Calculated properties

[r²SCAN with the coupling to phonons] Zr2BeAl3 (space group P63/mmc): γ (r2SCAN) = 7.58 mJ/(mol K²)
[r²SCAN with the coupling to phonons] ZnCu3S4 (space group P-43m, No. 215): γ (r2SCAN) = 23.27 mJ/(mol K²)
[r²SCAN with the coupling to phonons] Mo3LiN4 (space group R3m, No. 160): γ (r2SCAN) = 13.40 mJ/(mol K²)
[r²SCAN with the coupling to phonons] BeNiSi (space group F-43m, No. 216): γ (r2SCAN) = 5.55 mJ/(mol K²)